Simulation summary

Within PBE, ordered In₀.₂₅Al₀.₇₅P (Cm) is found to have a calculated band gap Eg of 1.7 eV.

Within AM05, the Au₂Ni₃Sn₂ (001) surface (C2/m) (thickness t = 5.0 Å) (remark: doubtful: it includes the strain energy of another functional's geometry) is found to have an E_surf of 1.1 J m-2.